Simulation summary

* YSO (space group P1): DFT-LDA (remark: doubtful: it includes the strain energy of another functional's geometry) E − E(Cm order, 82% unlike pairs) -156.3 meV/atom